Computed values

r²SCAN predicts that S1 Sb4 Se1 in Pc (remark: doubtful: it includes the strain energy of another functional's geometry) has a formation energy of 0.05 eV per atom.
PBEsol gives LiFe6Ge4 in R-3m a largest spin moment on one atom of 1.601 μB.
PET-OMAD-S (machine-learned potential) predicts that the lithium germanide Li2Ge5 in P4/mbm has a formation energy of -0.12 eV per atom.
rigid-ion Morse (force field) predicts that the magnesium zirconium oxide MgZr2O5 in Cmcm (remark: without LO-TO splitting) has a highest zone-center phonon frequency of 899 cm⁻¹.
PBEsol predicts that ScCu2GaO4 in P-3m1 (-0.8% uniaxial strain along [0001]) has a calculated smallest direct gap of 1.549 eV.
PBEsol gives V3O4 in Fd-3m a net magnetic moment of 0.60 μB per atom.
PBEsol gives the barium zirconium tin oxide Ba2ZrSnO6 in P4/mmm (-1.2% biaxial strain in the (001) plane) an energy relative to the unstrained cell of 4.842 meV/atom and a mean in-plane stress, positive in tension of -4.320 GPa.
r²SCAN predicts that the lithium niobium oxide LiNb2O5 in Cmcm has a density of states within about 0.4 eV of the Fermi level of 0.201 states/eV per atom.